First-principles data

AsGa3P2 (#119) was studied in DFT (LDA), where its formation energy equals -0.37 eV per atom. Within MACE-MPA-0 (machine-learned potential), ordered ZnS0.5Te0.5 (#160) is found to have a formation energy of -0.59 eV per atom. AlInGaAs3 (Cc) was studied in DFT-PBE, where its formation energy equals -0.37 eV per atom. MoO2S6W3 (#8) was studied in DFT-r2SCAN (remark: doubtful: it includes the strain energy of another functional's geometry), where its formation energy equals -1.16 eV per atom. IrCo2Al (Immm) was studied in PET-OMat-S (machine-learned potential), where its formation energy equals -0.28 eV per atom. Within LAK, Tl6NbAsSe8 (P-43m) (remark: doubtful: it includes the strain energy of another functional's geometry) is found to have a formation energy of -0.56 eV per atom. Within DFT-PBEsol, Al4AsIn4Sb7 (#42) is found to have a formation energy of -0.11 eV per atom. Within DFT-PBEsol, Br4Cs4HfI8Zr (#12) is found to have a formation energy of -1.59 eV per atom. A 2D sheet of ordered Zn0.75Cd0.25Cl2 (#166) (1-layer slab) was studied in DFT (LDA), where its formation energy equals -1.28 eV per atom. ordered Ti0.75Zr0.25O2 (#111) was studied in MS2, where its formation energy equals -3.23 eV per atom. Within rev-vdW-DF2, Ag2Cr3SSe5Te (#157) (remark: doubtful: it includes the strain energy of another functional's geometry) is found to have a formation energy of -0.30 eV per atom. Within MACE-MPA-0 (machine-learned potential), akimotoite (MgSiO3) (R-3) is found to have a formation energy of -2.86 eV per atom. Measurements on it find a formation enthalpy of -1486.6 kJ/mol (ilmenite, 298.15 K).